DFT results

formula; space group; case; functional; remark; result
Nb2SnSiAs2; P2_1/m; superlattice period 2 + 2; DFT (LDA); -; density of states within about 0.4 eV of the Fermi energy 0.315 states/eV per atom
MgCdGe2P4; R3m; superlattice period 1 + 1; DFT (PBEsol); -; E_form 0.0 eV/atom
Cu4Ge2Se3S3; Pmm2; 2 + 2 superlattice; DFT (r2SCAN); -; "density ρ 5.097 g/cm3; average distance from each atom to its closest neighbor 2.308 Å; lattice constant a 3.872 Å; unit-cell edge length b 11.40 Å; c-axis lattice parameter 10.82 Å; average distance d_avg from Se to the 4 nearest atoms 2.407 Å"
Ru2SiGe; P-3m1; 3 + 3 superlattice; rSCAN; -; density of states within about 0.4 eV of the Fermi energy 0.214 states/eV per atom
Hf2Zr2C; P4/mmm; 3 + 3 superlattice; DFT (r2SCAN); -; density of states within about 0.4 eV of the Fermi energy 1.079 states/eV per atom
TiPtCuAu; I-4m2; -; DFT (LDA); doubtful: it includes the strain energy of another functional's geometry; E_form -0.4 eV/atom
K2AlInSb2; P21/m; 4 + 4 superlattice; DFT (r2SCAN); -; V/N 35 A^3/atom
Pt6AgAu; P4/mmm; 2 + 2 superlattice; DFT (r2SCAN); -; V/N 16 A^3/atom
Ba2CPNI2; Cm; -; DFT (PBEsol); -; optical transition energy (median) 5.796 eV
Au3InBi2; I4/mmm; -; DFT (r2SCAN); -; density of states within about 0.4 eV of the Fermi energy 0.480 states/eV per atom
ordered In2Se0.5S0.5; Amm2; -; optB88-vdW; -; density of states within about 0.4 eV of the Fermi energy 0.288 states/eV per atom
ordered Cd0.5Hg0.5Se; P-4m2; superlattice period 3 + 3; SCAN; -; V/N 29 A^3/atom
TiVB2; Amm2; 1 + 1 superlattice; PET-OMAD-S (machine-learned potential); -; E_form -0.9 eV/atom
Te2As2S; -; two-dimensional crystal, 180°-twisted bilayer, Te-on-S stacking; r2SCAN+D3(BJ); -; electron affinity 3.9 eV
Al2SeSBrCl; Pm; superlattice period 2 + 2; rev-vdW-DF2; -; optical transition energy (median) 6.907 eV
Ce2Se2BrCl; P-4m2; superlattice period 1 + 1; WC; -; max. atomic spin moment ms 0.946 μ_B
CaSn2Se3; P-3m1; -; HLE17; -; CBM effective mass 0.25 m_0
Mo2CoNi; I4/mmm; -; DFT (LDA); -; "density of states within about 0.4 eV of the Fermi energy 0.940 states/eV per atom; max. atomic spin moment ms 0.000 μ_B"
Ta3Fe; Cmcm; -; OFR2; doubtful: it includes the strain energy of another functional's geometry; E_form 0.0 eV/atom
copper (Cu); P6/mmm; -; OFR2; -; density of states within about 0.4 eV of the Fermi energy 0.309 states/eV per atom
Al2Ga2N2PAs; Cm; superlattice period 2 + 2; DFT (PBEsol); -; V/N 16 A^3/atom
Cr8InGa; P4/n; 2 + 2 superlattice; DFT (r2SCAN); -; "density ρ 8.075 g/cm3; average distance from each atom to its closest neighbor 2.453 Å; lattice constant a 6.515 Å; c-axis lattice parameter 5.818 Å; average distance d_avg from Ga to the 14 nearest atoms 2.707 Å; average distance d_avg from In to the 14 nearest atoms 2.734 Å"
Pb3SnS2Te2; Cm; -; r2SCAN+rVV10; -; optical transition energy (median) 2.628 eV
Ga2PSb; Cm; -; PET-OMAD-S (machine-learned potential); -; V/N 24 A^3/atom